[HSE06 hybrid DFT] 4H-SiC (space group P63mc), Os on Si's site, 4H polytype, charge +1, spin 1/2, on the quasi-cubic site of Si, about Cs symmetry, nucleus: Os with 4 C at 1.95 to 1.98 Å, part of the defect and with the most spin (remark: transition-metal guests' couplings missed their lab check; much of the isotropic part may be the PAW potential's error; the PAW potential made test molecules' isotropic parts too large; the orbital term is left out, and may be large; the isotropic part lacks core polarization; in a test radical the isotropic part was over 25% off the all-electron value): osmium-189 hyperfine tensor eigenvalue closest to zero = -116 MHz, intermediate-magnitude principal value of the ¹⁸⁹Os hyperfine tensor = -117 MHz, ¹⁸⁹Os HFC tensor eigenvalue with the largest absolute value = -313 MHz
[HSE06 hybrid DFT] rutile TiO2 (space group P42/mnm), Os on Ti's site, charge 0, spin 1, about D2h symmetry, nucleus: Os with 6 O at 1.95 to 2.01 Å, part of the defect and with the most spin (remark: transition-metal guests' couplings missed their lab check; much of the isotropic part may be the PAW potential's error; the PAW potential made test molecules' isotropic parts too large; the orbital term is left out, and may be large; the isotropic part lacks core polarization; in a test radical the isotropic part was over 25% off the all-electron value): osmium-189 hyperfine tensor eigenvalue closest to zero = -269 MHz, intermediate-magnitude principal value of the ¹⁸⁹Os hyperfine tensor = -387 MHz, ¹⁸⁹Os HFC tensor eigenvalue with the largest absolute value = -395 MHz
[HSE06 hybrid DFT] tetragonal SrTiO3 (space group I4/mcm), point defect Os_Ti, charge 0, spin 1, about C1 symmetry, nucleus: Os with 6 O at 1.93 to 2.00 Å, part of the defect and with the most spin (remark: transition-metal guests' couplings missed their lab check; much of the isotropic part may be the PAW potential's error; the PAW potential made test molecules' isotropic parts too large; some of the distortion may be the host's own; the orbital term is left out, and may be large; the isotropic part lacks core polarization; in a test radical the isotropic part was over 25% off the all-electron value): osmium-189 hyperfine tensor eigenvalue closest to zero = -254 MHz, intermediate-magnitude principal value of the ¹⁸⁹Os hyperfine tensor = -371 MHz, ¹⁸⁹Os HFC tensor eigenvalue with the largest absolute value = -371 MHz